Simulation summary

When monoclinic RbLiMgO2 in C2/m is calculated with PBE0, the calculated VBM–CBM gap is 5.68 eV.
We ran rVV10 on MoN2F4 in P-1 (+1.6% uniaxial strain along [100]) and found that its maximum spin magnetic moment on a single atom is 1.196 Bohr magnetons, its strain energy is 1.595 meV/atom and its uniaxial stress σ (positive in tension) is 2.004 GPa.
When cubic BaSrCoNiO6 in F-43m is calculated with DFT-PBEsol, the min. optical phonon freq. at Γ (imag. as negative) is -72.09 cm^-1.
We ran PBEsol+DMFT on hexagonal LaNbSi3 in P6_3/mmc and found that its long-time d-shell moment in the paramagnet (maximum over sites) is 0.165 Bohr magnetons, its maximum equal-time d-shell moment is 1.734 Bohr magnetons and its ratio of the quasiparticle effective mass to the band mass is 1.065.